DFT (PBEsol) gives MgCdZnO3 (P1) (P1-ordered, unlike-pair fraction 69%) a harmonic mean of the directional hole effective masses of 0.523 mₑ and a relative energy vs. the Cm ordering with 50% heteroatomic pairs of -18.77 meV atom⁻¹. DFT (PBE) gives ZrHf3Si4 (Pmm2) (on the lattice of ZrTi3Si4) an average DOS within approximately ±0.2 eV of the Fermi level of 0.393 states/eV per atom. PBE+U predicts that KNiTlF6 (Imma) has a formation enthalpy of -2.42 eV atom⁻¹. SevenNet-l3i5 (machine-learned potential) gives zinc-blende cupric oxide a formation enthalpy of -0.42 eV atom⁻¹. Experiment gives CuO (monoclinic, C2/c) a formation enthalpy of -155.2 kJ/mol (298 K). DFT (PBEsol) gives cadmium gallate spinel ((001) in-plane biaxial strain of +1%) (remark: without LO-TO splitting) an ω_max(Γ) of 688 cm⁻¹. DFT (PBE) gives InAlPSb (P3m1) (+2% (10-10) biaxial strain, out-of-plane dimension fixed) an average DOS within approximately ±0.2 eV of the Fermi level of 0.087 states/eV per atom, an energy relative to the unstrained structure of 8.266 meV atom⁻¹ and a mean in-plane stress σ_∥ (positive = tensile) of 2.265 GPa. CHGNet 0.3.0 (machine-learned potential) predicts that Ga4As3P (Pmm2) (remark: without LO-TO splitting) has an ω_max(Γ) of 256 cm⁻¹. HSE06@PBE gives a 2D slab of SnMgO2 (+1% equibiaxial in-plane strain) (remark: doubtful: the k-points may have missed a band edge, or a crossing of bands) an ionization potential of 5.76 eV. LAK gives Hf2TiS6 (C2/m) ((001) in-plane biaxial strain of +2%) a calculated band gap of 0.86 eV. PET-MAD-S 1.6 (machine-learned potential) predicts that SnGeO4 (Cmmm) (under uniaxial strain of +0.75% in the [010] direction) has a volume of 10.7 Å3/atom. DFT (PBEsol) predicts that NaLaMn2O6 (P4/mmm) (ferromagnetic order) has a net magnetization of 0.60 μB/atom. DFT (PBE) predicts that ZrTa2TiSi4 (Pmmm) has a volume of 16.1 Å3/atom.